First-principles data

Calculations on the (0001) face of Sn2V (space group P6222) (7.3 Å thick layer) with HSE06 (remark: doubtful: it includes the strain energy of another functional's geometry) yield a surface energy of 0.42 J/m^2.
Calculations on the (110) face of AuSr2Sb (space group Fm-3m) (13.7 Å thick layer) with r²SCAN+rVV10 yield a surface energy of 0.70 J/m^2.
With MACE-MPA-0 (machine-learned potential), we obtain for the (100) surface of TiV6Mn2 (space group C2/m) (8.8 Å film) a surface energy of 2.82 J/m^2.
With r²SCAN+SOC, we obtain for the (100) surface of W2B3 (space group Imm2) (7.6 Å film) (remark: doubtful: it includes the strain energy of another functional's geometry) a surface energy of 3.51 J/m^2.
With HSE06, we obtain for the (10-10) face of TlNO2 (space group P3121) (6.4 Å thick layer) a surface energy of 0.06 J/m^2.
With HSE06, we obtain for the (11-20) surface of Mg2InN (space group P63/mmc) (8.0 Å film) (remark: doubtful: it includes the strain energy of another functional's geometry) a surface energy of 1.16 J/m^2.
With HSE12s, we obtain for the (10-10) face of AgTi3Te6 (space group R-3) (7.6 Å thick layer) (remark: doubtful: it includes the strain energy of another functional's geometry) a surface energy of 0.41 J/m^2.
With r²SCAN, we obtain for the (101) surface of CoNbGe2 (space group P4/nmm) (13.5 Å film) a surface energy of 1.81 J/m^2.